Calculated properties

At the r2SCAN level, Ge2SnS3 [Pmmn] shows a heat of formation of -0.3 eV atom⁻¹.
According to TPSS, Hg3BeS4 [P-43m] has a heat of formation of -0.3 eV atom⁻¹.
At the RPA@r2SCAN level, InHO [P-1] (remark: doubtful: it includes the strain energy of another functional's geometry) shows a heat of formation of -0.8 eV atom⁻¹.
According to r2SCAN, CdCuAgY3Al3 [P-6] has a heat of formation of -0.5 eV atom⁻¹.
According to r2SCAN, FeSb2O6 [P42/mnm] has a heat of formation of -1.6 eV atom⁻¹.
According to SCAN, TaBiSr2O6 [Fm-3m] has a heat of formation of -2.7 eV atom⁻¹.
At the r2SCAN level, Cd2Zn2SeTe3 [P-4m2] shows a heat of formation of -0.6 eV atom⁻¹.
According to r2SCAN, PbSrSSe [R3m] has a heat of formation of -1.5 eV atom⁻¹.
According to PET-OMat-S (machine-learned potential), Al3NiS6 [R-3] has a heat of formation of -0.8 eV atom⁻¹.
At the mBEEF level, Co6FeHf2 [C2/m] (remark: doubtful: it includes the strain energy of another functional's geometry) shows a heat of formation of -0.3 eV atom⁻¹.
According to TM, Co2CrB4 [Immm] has a heat of formation of -0.5 eV atom⁻¹.
According to HSE06, Hg7Ag2 [P-31m] has a heat of formation of 0.1 eV atom⁻¹.
At the PBEsol level, NiMo3W2 [Cm] shows a heat of formation of 0.3 eV atom⁻¹.
At the PBEsol level, Mg2Si2SbPAs2 [C2] shows a heat of formation of -0.2 eV atom⁻¹.
According to r2SCAN+D3(BJ), C12H10CuN12 [P-1] has a heat of formation of 0.0 eV atom⁻¹.
According to PBEsol, HgCdSSe [Pmm2] has a heat of formation of -0.4 eV atom⁻¹.